At the r2SCAN meta-GGA level, a self-trapped hole (STH) in trigonal Ba5Pt2O9 (P321) shows a trapping energy of 0.39 eV, a level above valence band of 1.02 eV and a distortion energy of 0.63 eV.
At the HSE06 hybrid DFT level, monoclinic Bi2IrSe4Cl (C2/m) shows a calculated layer band gap of 1.63 eV.
At the r2SCAN with HSE06 band edges level, a vacancy on the Se sublattice (V(Se)) in orthorhombic PtSnSe (Pca2_1) (remark: further charges may be stable) shows a zero phonon line (hole capture at charge 0) of 0.37 eV, a relaxation energy (hole capture at charge 0) of 0.19 eV, a mean phonon energy (hole capture at charge 0) of 10 meV, a lower bound on the Huang Rhys factor (hole capture at charge 0) of 18.6 and a classical barrier to nonradiative capture (hole capture at charge 0) of 0.04 eV.
According to r2SCAN meta-GGA, the (001) surface plane of tetragonal NiB (nickel monoboride) (I4_1/amd) (top layer Ni, then B) has a surface energy of 2.0 J/m².
At the r2SCAN meta-GGA level, a neutral vacancy on the vanadium sublattice (v(V)) in tetragonal VFe5 (P4/mmm) (V-rich growth conditions) (remark: ends as Fe on V's site beside a vacancy of Fe) shows a unrelaxed formation energy of 3.25 eV and a change of net moment of 2 μB.
At the r2SCAN+rVV10 with HSE06 band edges level, substitutional Er on the La site (Er(La)) in cubic La3Cu3Bi4 (I-43d) (at the defect's most favorable μ limit) shows a formation energy with Fermi level in mid gap of 0.31 eV.
At the r2SCAN meta-GGA level, BaZn(CO3)F2 (P63/m) shows a nearest neighbours (C–O) of 1.28 Å, a nearest neighbours (Zn–F) of 2.01 Å and a nearest neighbours (Ba–F) of 2.84 Å.
At the r2SCAN+rVV10 with HSE06 band edges level, substitutional La on the Ca site (La(Ca)) in monoclinic C12H16CaK2N12O16 (C2/m) (chemical potential limit: equilibrium with host decomposition phases) (remark: further charges may be stable) shows a formation energy with Fermi level in mid gap of 0.79 eV.
At the HSE06 hybrid DFT level, substitutional Mg on the Cu site (Mg(Cu)) in monoclinic Cu2CdGeSeS3 (Cm) shows a transition level above valence band (+1/0) of 1.40 eV and a transition level below conduction band (+1/0) of 0.01 eV.
At the r2SCAN+rVV10 level, tetragonal GdBiCuO4 (I4mm) shows an exfoliation energy of 81.3 meV/Å², an exfoliation energy of 175 meV/atom, an exfoliation energy without relaxing the layer of 135.3 meV/Å², a layer states at Fermi level of 0.11 per eV per atom and a layer band overlap of 0.37 eV.
According to r2SCAN meta-GGA, In diffusing interstitially in anatase titanium dioxide (I4_1/amd) (triply positive) has a migration barrier (in all three dimensions) of 0.90 eV.
At the r2SCAN meta-GGA level, a neutral O vacancy in Ca4In2O (I41/amd) (O-rich) shows a defect formation energy of 6.8 eV.
According to r2SCAN+rVV10, a neutral vacancy on the Sb sublattice (V(Sb)) in orthorhombic Sb4Se3S3 (Pmc2_1) (2b position, fractional coordinates (0.5, 0.42, 0.94), antimony-rich conditions) has a defect formation energy of 2.3 eV.
According to r2SCAN meta-GGA, the (10-14) surface plane of rhombohedral LiNO3 (lithium nitrate) (R-3c) (top layer O, then LiNO) has a calculated gap at face of 3.34 eV.
According to HSE06 hybrid DFT, the (10-10) wurtzite zinc telluride surface (P6_3mc) (top layer ZnTe, then ZnTe, from the bulk band edges) has an ionization potential of 5.6 eV. Measurements on ZnTe (cubic) find an ionisation energy of 5.76 eV (298 K, photoelectric threshold).
At the r2SCAN meta-GGA level, the (11-2) surface of BaPt(PO4)2 (C2/m) (ending in O over O and O, from the bulk band edges) shows an electron affinity of 4.9 eV.
At the r2SCAN+rVV10 with HSE06 band edges level, a vacancy on the Mo sublattice (V(Mo)) in trigonal MoSeS (molybdenum sulfide selenide) (P-3m1) (at the defect's most favorable μ limit) shows a formation energy with Fermi level in mid gap of 3.89 eV.
At the DD-RSH-CAM level, interstitial H in SrZnO2 (Pnma) shows a transition level above valence band (+1/-1) of 4.59 eV and a transition level below conduction band (+1/-1) of 0.73 eV.
At the r2SCAN meta-GGA level, the (010) monoclinic CuCdAlS3 surface (Cm) (top layer CuCdAlS3, then CuCdAlS3) shows a surface energy of 0.5 J/m².
At the r2SCAN meta-GGA level, the (001) triclinic BiZrO4 surface (P-1) (top layer O, then BiO) shows an outer atoms move out from slab middle (O) of -0.06 Å.
According to r2SCAN meta-GGA, a neutral vacancy on the W sublattice (V(W)) in orthorhombic TaW3 (Cmcm) (8g site at (0.25, 0.37, 0.25), under W-rich conditions) has a defect formation energy of 4.0 eV.
At the r2SCAN meta-GGA level, a disordered solid solution of AgGaSe1.25S0.75 (I-42d) shows a mean nearest neighbour distances (Ag–S) of 2.55 Å, a mean nearest neighbour distances (Ag–Se) of 2.66 Å, a mean nearest neighbour distances (Ga–S) of 2.30 Å and a mean nearest neighbour distances (Ga–Se) of 2.41 Å.
At the HSE06 hybrid DFT level, the (10-14) surface of KCrO2 (R-3m) (ending in O over KCr, from the bulk band edges) shows an electron affinity of -0.7 eV.
At the r2SCAN+U level, a random alloy of Ca2Ni0.5Co0.5WO6 (P21/c) shows a mean nearest neighbour distances (Ni–O) of 2.08 Å and a mean nearest neighbour distances (Co–O) of 2.09 Å.